Computed values

Ti3MoRu2 [P4/mmm], Fe incorporated on the Ru sublattice, 1 in 8 by DFT-LDA => DOS within ~0.4 eV of EF 0.701 states/eV per atom
Ni3Cu3Al2 [R3m], Ag substituting for Cu (next to 4 Al, 1 Cu and 3 Ni), 1 in 12 by rMS-RPBEl (remark: doubtful: it includes the strain energy of another functional's geometry) => energy of substitution 0.73 eV
Ba2CaAg2S4 [C2/m] by HSE => atomic volume 24.7 Å^3/atom
MgO2 [Pa-3] by HSE => atomic volume 9.4 Å^3/atom
Ti2InN MAX phase, Na incorporated on the In sublattice, 1 in 8 by rev-vdW-DF2 (remark: doubtful: it includes the strain energy of another functional's geometry) => energy of substitution 1.63 eV
IrP2 [P21/c], Sb substituting for P (site 2 of 2), 6.25% Sb by r²SCANh => computed largest energy gap near the Fermi level 1.053 eV, computed HOMO-LUMO energy gap ΔEHL 1.053 eV; vs measured: undoped IrP2 (arsenopyrite, P21/c): optical gap = 1.0 eV (powder, 295 K, approximate, diffuse reflectance)
CaHgSn [P63mc] by BEEF-vdW (remark: doubtful: it includes the strain energy of another functional's geometry) => formation energy -0.39 eV/atom
Zn6S2SeTe3 [Cm] by Stillinger-Weber (force field) => Hill-averaged shear modulus GH 31.26 GPa, Young's modulus E in the Hill approximation 83.09 GPa, highest zone-center phonon frequency of the computed cell 419.5 1/cm, Poisson's ratio (Hill) 0.329, longitudinal sound velocity vl (polycrystalline) 4.874 km s⁻¹, shear sound speed (polycrystalline) 2.459 km s⁻¹